DFT results

| Compound | Symmetry | Case | Functional | Work function [eV] |
|---|---|---|---|---|
| Y₄Sb₃ | I-43d | (100) surface plane, terminated by 2 Y, with 2 Sb beneath | r2SCAN+rVV10 | 3.14 |
| Al₅C₃N | P6₃/mmc | (10-12) surface plane, terminated by a half-occupied layer of Al, with Al, a half-occupied layer of N, C, a half-occupied layer of Al and Al beneath | r²SCAN | 3.76 |
| A15 V3Pt | Pm-3n | (110) surface, ending in V over Pt | r²SCAN | 3.85 |
| Ti₂In₅ | P4/mbm | (310) surface plane, In-terminated, with Ti beneath | r²SCAN | 4.16 |